{"compound": "BaSrMgPd", "space_group": "R3m", "system": "neutral H interstitial, 28-atom cell", "method": "r2SCAN", "density of states within about 0.4 eV of the Fermi energy [states/eV per atom]": 0.682}
{"compound": "CaMgLaAg", "space_group": "No. 99", "system": "In_Mg, 1 in every 8 substituted", "method": "OFR2", "density of states within about 0.4 eV of the Fermi energy [states/eV per atom]": 0.866}
{"compound": "Y4Ir7Ge6", "space_group": "No. 229", "system": "Y_Ir^× (4-fold site), 34-atom host supercell", "method": "HSE06", "density of states within about 0.4 eV of the Fermi energy [states/eV per atom]": 0.253}
{"compound": "Nb3Te", "space_group": "Pm-3n", "method": "LDA", "density of states within about 0.4 eV of the Fermi energy [states/eV per atom]": 0.525}
{"compound": "CrPd3Cu3", "space_group": "No. 176", "method": "PBEsol", "remark": "not the ground state", "density of states within about 0.4 eV of the Fermi energy [states/eV per atom]": 0.828, "spin polarization near the Fermi level [%]": 48.07, "G_Hill [GPa]": 54.99, "VRH Young's modulus [GPa]": 149.1, "stiffness matrix element C11 [GPa]": 267.4, "stiffness matrix element C12 [GPa]": 150.5}
{"compound": "Ti4Ge2SnPb", "space_group": "No. 10", "method": "PBEsol", "density of states within about 0.4 eV of the Fermi energy [states/eV per atom]": 0.681}
{"compound": "Sr3ZrAl2O9", "space_group": "P-3m1", "method": "r2SCAN+rVV10", "density of states within about 0.4 eV of the Fermi energy [states/eV per atom]": 0.541}
{"compound": "Yb2Pd2In", "space_group": "P4/mbm", "system": "Cd substituting for In, 1 in 6", "method": "r2SCAN-L", "remark": "doubtful", "density of states within about 0.4 eV of the Fermi energy [states/eV per atom]": 0.360}
{"compound": "CuAl2-type Ta2Ni", "space_group": "No. 140", "system": "Ti_Ni, 1 in every 8 substituted", "method": "HSE06", "density of states within about 0.4 eV of the Fermi energy [states/eV per atom]": 0.675}
{"compound": "Nb3WCr8", "space_group": "No. 156", "method": "r2SCAN+rVV10", "density of states within about 0.4 eV of the Fermi energy [states/eV per atom]": 1.106}
{"compound": "Sc7In", "space_group": "No. 225", "system": "Lu_Sc (next to 2 In and 10 Sc), 1 in every 28 substituted", "method": "r2SCAN+SOC", "remark": "doubtful: the average over energy may be far from the value at the Fermi level itself, and can even change the other way", "density of states within about 0.4 eV of the Fermi energy [states/eV per atom]": 1.380}
{"compound": "KNa2NiO2", "space_group": "No. 139", "system": "V_Ni^×, 30-atom host supercell", "method": "mBEEF", "density of states within about 0.4 eV of the Fermi energy [states/eV per atom]": 0.198, "spin polarization near the Fermi level [%]": -94.07, "net μ_spin per cell [Bohr magnetons]": 5, "maximum site-projected spin moment [Bohr magnetons]": 0.948}
{"compound": "Mn2Al", "space_group": "No. 139", "system": "Mg_Mn, 1 in every 18 substituted", "method": "r2SCAN", "remark": "doubtful: the average over energy may be far from the value at the Fermi level itself, and can even change the other way", "density of states within about 0.4 eV of the Fermi energy [states/eV per atom]": 0.817}
{"compound": "L10 MnPd", "system": "Ge_Pd, 1 in every 16 substituted", "method": "PBEsol", "density of states within about 0.4 eV of the Fermi energy [states/eV per atom]": 0.521, "net μ_spin per cell [Bohr magnetons]": 0.000, "maximum site-projected spin moment [Bohr magnetons]": 3.636}
{"compound": "SrZn2GeSi", "space_group": "No. 107", "method": "optB88-vdW", "density of states within about 0.4 eV of the Fermi energy [states/eV per atom]": 0.214}
{"compound": "PtV2Se6", "space_group": "No. 12", "method": "HSE06+D3(BJ)", "density of states within about 0.4 eV of the Fermi energy [states/eV per atom]": 0.303, "spin polarization near the Fermi level [%]": 43.30, "maximum site-projected spin moment [Bohr magnetons]": 1.571}
{"compound": "Fe2NiP", "space_group": "No. 82", "method": "r2SCAN", "density of states within about 0.4 eV of the Fermi energy [states/eV per atom]": 0.618, "spin polarization near the Fermi level [%]": -46.75, "maximum site-projected spin moment [Bohr magnetons]": 2.750}
{"compound": "Mg2ScSn", "space_group": "P4/mmm", "system": "neutral Sc-on-Sn antisite, 32-atom cell", "method": "vdW-DF3-opt2", "density of states within about 0.4 eV of the Fermi energy [states/eV per atom]": 0.580}
{"compound": "Rh6PtGa", "space_group": "No. 12", "system": "Ga_Pt^×, 32-atom host supercell", "method": "optB88-vdW", "density of states within about 0.4 eV of the Fermi energy [states/eV per atom]": 1.167}
{"compound": "InSb (indium monoantimonide)", "space_group": "No. 63", "system": "Mn_In (site 1 of 2), 8.33% Mn-doped", "method": "r2SCAN+rVV10", "density of states within about 0.4 eV of the Fermi energy [states/eV per atom]": 0.367, "spin polarization near the Fermi level [%]": -0.67, "net μ_spin per cell [Bohr magnetons]": 4.658, "maximum site-projected spin moment [Bohr magnetons]": 4.635}
{"compound": "Ca2Pd2Cu", "space_group": "No. 12", "system": "Ni_Pd, 1 in every 12 substituted", "method": "r2SCAN", "density of states within about 0.4 eV of the Fermi energy [states/eV per atom]": 0.355}
{"compound": "La3Pt2Zn4", "space_group": "C2/m", "system": "neutral O interstitial, 27-atom cell", "method": "N12", "density of states within about 0.4 eV of the Fermi energy [states/eV per atom]": 0.719}
{"compound": "ZrV3C4", "space_group": "R-3m", "method": "MS-PBEl", "density of states within about 0.4 eV of the Fermi energy [states/eV per atom]": 0.462}
{"compound": "V6PtGa", "space_group": "No. 200", "system": "Zn_Ga, 1 in every 4 substituted", "method": "r2SCAN", "density of states within about 0.4 eV of the Fermi energy [states/eV per atom]": 1.109}